When cubic BiSnCaBaO<sub>6</sub> [No. 216] is calculated with r²SCAN, the volume is 15 Å³/atom. When cubic SnNb [No. 221] is calculated with r²SCAN, the formation energy is 0.1 eV/atom.